{"formula": "IGZO", "sg": "P2/m", "case": "osmium at the gallium position, Ga and Zn ordered in rows, charge +2, spin 1/2, about Cs symmetry, nucleus: In with 6 O at 2.13 to 2.26 Å, 3.68 Å from the atom with the most spin, mean of 2 alike", "xc": "DD-PBE0 on HSE06 geometries", "remark": "the isotropic part lacks core polarization", "A_iso(¹¹⁵In) [MHz]": 17.0, "axial component of the ¹¹⁵In hyperfine tensor, (A∥ − a_iso)/2 [MHz]": 2.79}
{"formula": "gas-phase ion-pair formation e⁻ + TaF5(OMe2) → TaF4(OMe2)⁺ + F⁻ + e⁻", "xc": "PBE0-D3(BJ)//ωB97X-D3(BJ)", "remark": "not checked against measurements", "thermochemical threshold at 0 K [eV]": 9.16}
{"formula": "Ru(0001), with a quarter layer of O in hcp hollows (2×2)", "case": "surface Ru atom (bonded to H, O and 9 Ru; 1.1 Å below the adsorbate-free surface's top heavy atom; one of 2 alike) beside reacted HI (split into I (on Ru) and H (on Ru)), coverage 0.99 per nm²", "xc": "RPBE ΔSCF on r²SCAN+rVV10 geometries", "remark": "its lab check passed, but had no case like this; other products may be lower", "Ru 3d5/2 binding energy (referenced to the Fermi level, calibrated to one measured line) [eV]": 280.07, "Ru 3d5/2 chemical shift referenced to the substrate's own Ru 3d5/2 line [eV]": 0.07}
{"formula": "OH-terminated amorphous SiO2 (4.1 OH nm⁻²)", "case": "etch step (*O)2SiF2 + CH3F(g) → (*O)SiF3 + *OCH3 (CH3F breaking the Si-O back bond; once the site has reacted with 1 HF), Si site, starting coordination 2 F (1.57, 1.58 Å) + 2 O (1.60, 1.61 Å), rupture of the 1.61 Å bond, lateral cell area 1.45 nm²", "xc": "rev-vdW-DF2//r²SCAN+rVV10", "remark": "r2SCAN+rVV10 missed its lab check on barriers; one patch of a glass that a learned potential made; one site of one small amorphous model; the surface is metastable, as it has a lower form", "E(TS) − E(adsorbed reactants) [eV]": 2.20, "transition-state energy relative to the separated reactants [eV]": 1.85, "energy barrier for the reverse reaction [eV]": 2.30, "overall energy barrier (largest rise from any state to a later one) [eV]": 2.20}
{"formula": "adsorbed AlHCl2 on Al-terminated θ-CuAl2(001)", "xc": "RPBE//rev-vdW-DF2", "remark": "the same calculation in rev-vdW-DF2 missed its lab check on binding energies", "G_ads (harmonic), 10 Pa, 200 °C [eV]": 0.12, "G_ads (harmonic), 10 Pa, 300 °C [eV]": 0.37, "G_ads (harmonic), 10 Pa, 400 °C [eV]": 0.62}
{"formula": "chlorinated monoclinic HfO2(-111), with 2.3 terminal Cl and 6.9 bridging Cl per nm²", "case": "etch step *HfCl2 + *O + HF(g) + HF(g) → *HfCl2-F + *O-H + HF(g) (HF splitting its H-F bond over HfCl2 and O, with a second HF as the proton's relay), at a site where one Hf atom starts bonded to O at 1.98, O at 2.03, O at 2.06, O at 2.17, O at 2.31, Cl at 2.42, Cl at 2.73 Å, 1.31 nm² cell", "xc": "rev-vdW-DF2//r²SCAN+rVV10", "remark": "not checked against measurements; includes the strain of a crowded layer", "total adsorption energy of both molecules before reaction, negative if bound [eV]": -0.68, "reaction energy from the separated reactants to the separated products [eV]": 0.73, "most favorable ΔE_r among the sites examined, with reactants and products both at infinite separation [eV]": -0.99, "reaction energy before product desorption, relative to the separated reactants [eV]": 0.12}
{"formula": "OH/NH-terminated β-Si3N4(0001) (6.0 and 6.0 nm⁻², respectively)", "case": "ordered monolayer of the silanetriol C2H8O3Si (O-H* + R-Si(OH)3 → O-Si(OH)2R* + H2O, R = ethyl), 4 × 10¹⁴ molecules/cm², 2 per cell", "xc": "rev-vdW-DF2", "remark": "this kind of calculation missed its lab check; the silanes aren't cross-linked", "d_SAM (top uncoated-surface atom to top adsorbate atom, excl. H) [Å]": 4.1}
{"formula": "Si(100)-(2×1):H with one H per dimer atom", "case": "B2H6 adsorbed, lateral cell area: 1.18 nm²", "xc": "transition-state theory on optB88-vdW//r²SCAN+rVV10", "remark": "not checked against measurements", "log10[k_des,mol (s⁻¹)] at 150 °C": 12.4, "log10[k_des,mol (s⁻¹)] at 250 °C": 12.8, "log10[k_des,mol (s⁻¹)] at 350 °C": 13.1}
{"formula": "ordered Hf0.5Zr0.5O2", "sg": "Pc", "case": "fluorine at the oxygen position, polar orthorhombic phase, Hf and Zr in alternate (001) planes, charge 0, spin 1/2, on the O site with 1 Hf and 2 Zr at a mean 2.11 Å, about C1 symmetry, nucleus: Zr with 7 O at 2.07 to 2.22 Å, 3.33 Å from the atom with the most spin", "xc": "DD-PBE0 on HSE06 geometries", "remark": "not checked against measurements", "quadrupole interaction constant eQV_zz/h for zirconium-91 [MHz]": 13.6}
{"formula": "gas-phase reaction In(NMe2)2(OiPr) → In(NMe2)2 + OiPr", "xc": "a collision-limit estimate on PBE0-D3(BJ)", "remark": "not checked against measurements", "log10 of an upper bound on the high-pressure rate constant in s⁻¹ at 200 °C": -11.4, "log10 of an upper bound on the high-pressure rate constant in s⁻¹ at 300 °C": -5.9, "log10 of an upper bound on the high-pressure rate constant in s⁻¹ at 400 °C": -2.0}
{"formula": "amorphous In2O3", "case": "In atom (bonded to 6 O at 2.10 to 2.29 Å), defect-free, quenched sample 1", "xc": "LAK on r²SCAN geometries", "remark": "such values missed their lab check, which had only other elements; a learned potential made the glass; the sign means little, as η is near 1", "¹¹⁵In nuclear quadrupole coupling constant (C_Q) [MHz]": 173}